DFT results

* GaP, La substitutional on Ga (La_Ga), neutral: r2SCAN (remark: rough, as an atom is too loosely held to be harmonic) stretching force constant between La and P (the 4 nearest P) 7.3 eV/Å²
* zinc-blende BP (space group #216), La substitutional on B (La_B), neutral, La relaxed off the site: PBEsol (remark: from a small supercell, whose images affect the defect strongly; the force constants are rough) stretching force constant between La and P (the 2 nearest P among the neighbors of La and of its starting site) 11.0 eV/Å², stretching force constant between La and P (the 3rd nearest P among the neighbors of La and of its starting site) 11.3 eV/Å², stretching force constant between La and B (the 2 nearest B among the neighbors of La and of its starting site) 3.4 eV/Å², stretching force constant between La and P (the 4th nearest P among the neighbors of La and of its starting site) 7.6 eV/Å²